Calculated properties

We ran r²SCAN on La2Cu7Al3 intermetallic in No. 10 and found that its formation energy is -0.34 eV per atom.
We ran HSE06 on LaMgGa intermetallic in No. 189 and found that its theoretical band gap is 0.00 eV.
When a (112) slab of gadolinium palladium silicide GdPd2Si2 in No. 139 is calculated with r²SCAN, the adsorption energy of H by r2SCAN is -0.44 eV, the adsorption energy of CO by r2SCAN is -1.134 eV and the adsorption energy of H less that of CO by r2SCAN is 0.69 eV.
We ran r²SCAN on the TiP-type zirconium monoarsenide (10-10) surface in No. 194 and found that its work function is 4.07 eV.